When the band of the O-H stretch of hydrogen-bonded OH bonded to Ta (one mode per cell) at the reacting site before the step Ta-O-H* + HfCl4 → Ta-O-HfCl3* + HCl (earlier: TaCl5 binds at O-H and loses Cl as HCl, then H2O replaces the grafted group's Cl with OH, releasing HCl (four times)) on Q³ α-cristobalite SiO2(101) surface (4.9 SiOH nm⁻²) (1.6 nm² cell) is calculated with r2SCAN+rVV10 (remark: not checked against measurements), the infrared intensity (per cell, field normal to the surface) is 190 km/mol.